DFT results

formula & space group & system & experimental value & functional & remark & result \\
\hline
Sr2HgPAs & Cmc21 & - & - & PBEsol & - & crystallographic density D$_{x}$ 5.911 g cm⁻³; average distance from each atom to its closest neighbor 2.807 Å; a-axis lattice constant 4.359 Å; unit-cell parameter b 16.39 Å; unit-cell parameter c 7.576 Å; Hg-site bond length averaged over the 4 nearest neighbours 2.733 Å \\
Y$_{2}$BiTe & Imma & - & - & r2SCAN & - & crystallographic density D$_{x}$ 7.013 g cm⁻³; average distance from each atom to its closest neighbor 3.115 Å; a-axis lattice constant 8.837 Å; unit-cell parameter b 12.49 Å; unit-cell parameter c 8.825 Å \\
TiTaNi$_{2}$Al$_{4}$ & Pmm2 & - & - & r2SCAN & - & crystallographic density D$_{x}$ 6.602 g cm⁻³; average distance from each atom to its closest neighbor 2.531 Å; a-axis lattice constant 2.940 Å; unit-cell parameter b 4.321 Å; unit-cell parameter c 8.992 Å; Ta-site bond length averaged over the 12 nearest neighbours 2.820 Å \\
Tl$_{2}$Al$_{3}$P$_{3}$S$_{3}$ & Pmm2 & - & - & r2SCAN & - & crystallographic density D$_{x}$ 4.298 g cm⁻³; average distance from each atom to its closest neighbor 2.346 Å; a-axis lattice constant 3.936 Å; unit-cell parameter b 12.09 Å; unit-cell parameter c 5.511 Å; Tl-site bond length averaged over the 4 nearest neighbours 2.570 Å \\
KIn$_{2}$GaI$_{4}$ & P2/m & - & - & PBEsol & - & crystallographic density D$_{x}$ 4.518 g cm⁻³; average distance from each atom to its closest neighbor 3.345 Å; a-axis lattice constant 8.306 Å; unit-cell parameter b 4.775 Å; unit-cell parameter c 8.307 Å; angle between the a and c axes of the conventional cell 109.3 degrees \\
V2IrNi2Si4 & P3m1 & - & - & PBEsol & - & crystallographic density D$_{x}$ 6.866 g cm⁻³; average distance from each atom to its closest neighbor 2.362 Å; a-axis lattice constant 3.827 Å; unit-cell parameter c 9.988 Å; Ir-site bond length averaged over the 8 nearest neighbours 2.462 Å \\
Sr$_{5}$CaAl$_{4}$ & P4/mmm & - & - & r2SCAN & - & crystallographic density D$_{x}$ 2.823 g cm⁻³; average distance from each atom to its closest neighbor 3.468 Å; a-axis lattice constant 3.989 Å; unit-cell parameter c 21.66 Å; Al-site bond length averaged over the 8 nearest neighbours 3.418 Å \\
K2SrPbI6 & Fm-3m & - & - & HSE06 & - & crystallographic density D$_{x}$ 3.620 g cm⁻³; average distance from each atom to its closest neighbor 3.445 Å; a-axis lattice constant 12.77 Å; Sr-site bond length averaged over the 6 nearest neighbours 3.212 Å \\
ScVFe$_{2}$C & P4/mmm & - & - & PBEsol & doubtful & crystallographic density D$_{x}$ 6.327 g cm⁻³; average distance from each atom to its closest neighbor 2.082 Å \\
φ-AgIn2 & I4/mcm & +1.5% uniaxial strain along [110] & - & r2SCAN & - & crystallographic density D$_{x}$ 8.315 g cm⁻³; average distance from each atom to its closest neighbor 2.929 Å; smallest first-neighbour distance of indium 2.948 Å; maximum distance from In to its first-shell neighbors 3.725 Å \\
CaPdAlGe & R3m & - & - & r2SCAN & - & crystallographic density D$_{x}$ 4.893 g cm⁻³; average distance from each atom to its closest neighbor 2.666 Å; a-axis lattice constant 4.270 Å; unit-cell parameter c 15.87 Å; Al-site bond length averaged over the 3 nearest neighbours 2.470 Å \\
Sr$_{6}$SSe$_{3}$Te$_{2}$ & C2/m & - & - & HSE06 & - & crystallographic density D$_{x}$ 4.467 g cm⁻³; average distance from each atom to its closest neighbor 3.132 Å; a-axis lattice constant 19.68 Å; unit-cell parameter b 4.505 Å; unit-cell parameter c 9.047 Å; angle between the a and c axes of the conventional cell 103.3 degrees \\
CoNb$_{2}$Si$_{2}$ & C2/m & - & - & r2SCAN & - & crystallographic density D$_{x}$ 7.100 g cm⁻³; average distance from each atom to its closest neighbor 2.375 Å; a-axis lattice constant 9.678 Å; unit-cell parameter b 3.658 Å; unit-cell parameter c 9.085 Å; angle between the a and c axes of the conventional cell 118.9 degrees \\
RhCu$_{7}$ & Fm$\bar{3}$m & biaxially strained by +2% in the (001) plane & - & r2SCAN & - & crystallographic density D$_{x}$ 9.529 g cm⁻³; average distance from each atom to its closest neighbor 2.545 Å; smallest first-neighbour distance of rhodium 2.545 Å; maximum distance from Rh to its first-shell neighbors 2.608 Å; strain along the (001) plane normal -3.002 % \\
Ba$_{2}$Ag$_{2}$ZnO$_{2}$S$_{2}$ & I4/mmm & - & - & HSE06 & - & crystallographic density D$_{x}$ 6.333 g cm⁻³; average distance from each atom to its closest neighbor 2.493 Å; a-axis lattice constant 4.174 Å; unit-cell parameter c 19.62 Å; S-site bond length averaged over the 4 nearest neighbours 2.678 Å \\
L12 TiAl$_{3}$ & Pm$\bar{3}$m & biaxially strained by -0.75% in the (001) plane & unstrained TiAl3 (I4/mmm): density = 3.35 g/cm³ & r2SCAN & - & crystallographic density D$_{x}$ 3.498 g cm⁻³; average distance from each atom to its closest neighbor 2.775 Å; smallest first-neighbour distance of aluminum 2.775 Å; maximum distance from Al to its first-shell neighbors 2.792 Å; strain along the (001) plane normal 0.459 % \\